| Formula | Space group | Case | measured | Method | Result |
|---|---|---|---|---|---|
| Ta6TiSiC4 | P-6m2 | - | - | PBE | density 12.48 g/cm³; mean distance to the nearest neighbour 2.308 Å; lattice constant a 3.128 Å; lattice constant c 19.00 Å; mean distance from the Ti site to its 12 nearest neighbours 3.058 Å |
| SiGeO₄ | Cmmm | - | - | PBEsol | density 5.286 g/cm³; mean distance to the nearest neighbour 1.809 Å; lattice constant a 6.062 Å; lattice constant b 6.129 Å; lattice constant c 2.785 Å; mean distance from the Ge site to its 6 nearest neighbours 1.881 Å |
| PtPd₂Co | Cm | - | - | PBE | density 13.39 g/cm³; mean distance to the nearest neighbour 2.674 Å; lattice constant a 9.062 Å; lattice constant b 2.741 Å; lattice constant c 4.746 Å; β of the conventional cell 100.8 ° |
| ZnS | Fm-3m | at 12 GPa | ZnS (wurtzite, P63mc) at ambient pressure: density 4.1 g/cm³ (300 K) | PBEsol | density 5.635 g/cm³; mean distance to the nearest neighbour 2.431 Å; shortest distance from Zn to another atom 2.431 Å |
| ReMo₂PtS₈ | P3m1 | - | - | PBE+D3(BJ) | density 6.634 g/cm³; mean distance to the nearest neighbour 2.407 Å; lattice constant a 3.189 Å; lattice constant c 23.58 Å; mean distance from the Pt site to its 6 nearest neighbours 2.430 Å |
| SnMgO₂ | Pmm2 | - | - | rev-vdW-DF2 | density 4.252 g/cm³; mean distance to the nearest neighbour 2.055 Å; lattice constant a 5.518 Å; lattice constant b 5.525 Å; lattice constant c 8.969 Å; mean distance from the Mg site to its 4 nearest neighbours 1.998 Å |
| Na₂ClI | Amm2 | - | - | rev-vdW-DF2 | density 2.912 g/cm³; mean distance to the nearest neighbour 2.828 Å; lattice constant a 4.197 Å; lattice constant b 4.039 Å; lattice constant c 14.02 Å; mean distance from the Na site to its first shell of neighbours 3.371 Å |
| SnNi₃ | R3̄m | - | - | PBE | density 8.558 g/cm³; mean distance to the nearest neighbour 2.515 Å; lattice constant a 2.931 Å; lattice constant c 23.06 Å; mean distance from the Sn site to its 12 nearest neighbours 2.794 Å |
| WTa₃O₈ | P2/m | - | - | PBEsol | density 10.26 g/cm³; mean distance to the nearest neighbour 1.999 Å; lattice constant a 4.954 Å; lattice constant b 2.811 Å; lattice constant c 9.932 Å; β of the conventional cell 90.20 ° |
| NiMnPtCo | P4mm | - | - | PBE | density 12.14 g/cm³; mean distance to the nearest neighbour 2.487 Å; lattice constant a 2.912 Å; lattice constant c 5.929 Å; mean distance from the Mn site to its 12 nearest neighbours 2.605 Å |
| PdPb₂ | I4/mmm | - | - | rev-vdW-DF2 | density 11.79 g/cm³; mean distance to the nearest neighbour 2.965 Å; lattice constant a 3.395 Å; lattice constant c 12.73 Å; mean distance from the Pb site to its 4 nearest neighbours 2.965 Å |
| Mg₂CaAs₂ | P3̄m1 | - | density 3.4 g/cm³ (Al2CaSi2 type, X-ray density), a = 4.34, c = 7.13 Å (Al2CaSi2 type, X-ray diffraction) | PBEsol | density 3.452 g/cm³; mean distance to the nearest neighbour 2.722 Å; lattice constant a 4.338 Å; lattice constant c 7.039 Å; mean distance from the As site to its 7 nearest neighbours 2.828 Å |
| MgPbSe₂ | P6̄m2 | - | - | r2SCAN+rVV10 | density 4.874 g/cm³; mean distance to the nearest neighbour 2.648 Å; lattice constant a 4.230 Å; lattice constant c 17.12 Å; mean distance from the Mg site to its 3 nearest neighbours 2.466 Å |
| Mg₂KRbF₆ | Fm3̄m | - | - | PBE | density 3.481 g/cm³; mean distance to the nearest neighbour 2.215 Å; lattice constant a 8.183 Å; mean distance from the Mg site to its 6 nearest neighbours 2.046 Å |
| VReS4 | P-6m2 | - | - | rev-vdW-DF2 | density 5.990 g/cm³; mean distance to the nearest neighbour 2.373 Å; lattice constant a 3.173 Å; lattice constant c 11.62 Å; mean distance from the V site to its 6 nearest neighbours 2.347 Å |
| LuSc₂LaO₆ | R3 | - | - | PBEsol | density 6.469 g/cm³; mean distance to the nearest neighbour 2.100 Å; lattice constant a 5.594 Å; lattice constant c 14.20 Å |
| Sc₂AlLaO₆ | P3m1 | - | - | PBE | density 4.854 g/cm³; mean distance to the nearest neighbour 2.154 Å; lattice constant a 3.481 Å; lattice constant c 11.47 Å; mean distance from the Al site to its 7 nearest neighbours 2.172 Å |
| TaC₂ | P6/mmm | - | - | PBE | density 12.29 g/cm³; mean distance to the nearest neighbour 2.052 Å; lattice constant a 3.242 Å; lattice constant c 3.042 Å; mean distance from the C site to its 3 nearest neighbours 1.872 Å |
| AlPb2TaO6 | Pmm2 | - | - | PBEsol | density 9.813 g/cm³; mean distance to the nearest neighbour 2.068 Å; lattice constant a 3.942 Å; lattice constant b 7.814 Å; lattice constant c 3.945 Å; mean distance from the Al site to its 6 nearest neighbours 1.956 Å |
| MoVTaC₃ | P3m1 | - | - | PBE | density 9.823 g/cm³; mean distance to the nearest neighbour 2.158 Å; lattice constant a 3.076 Å; lattice constant c 7.505 Å; mean distance from the V site to its 6 nearest neighbours 2.125 Å |
| InAl₃Cd₂Se₈ | C2 | - | - | PBEsol | density 4.820 g/cm³; mean distance to the nearest neighbour 2.454 Å; lattice constant a 8.109 Å; lattice constant b 11.02 Å; lattice constant c 8.115 Å; β of the conventional cell 90.02 ° |
| Zr₂SrBaO₆ | Imm2 | - | - | PBE | density 5.703 g/cm³; mean distance to the nearest neighbour 2.215 Å; lattice constant a 5.926 Å; lattice constant b 8.336 Å; lattice constant c 5.934 Å; mean distance from the Zr site to its 6 nearest neighbours 2.116 Å |
| HfPt3Si4 | Pm | - | - | r2SCAN | density 11.33 g/cm³; mean distance to the nearest neighbour 2.469 Å; lattice constant a 5.666 Å; lattice constant b 3.633 Å; lattice constant c 6.236 Å; β of the conventional cell 90.59 ° |
| spinel Cr₂ZnS₄ | - | uniaxially strained by -1% along [001] | unstrained Cr2ZnS4 (kalininite, Fd-3m): density 4.04 g/cm³ | PBE | density 3.926 g/cm³; mean distance to the nearest neighbour 2.366 Å; shortest distance from Cr to its first shell of neighbours 2.400 Å; longest distance from Cr to its first shell of neighbours 2.409 Å; mean transverse strain 0.336 % |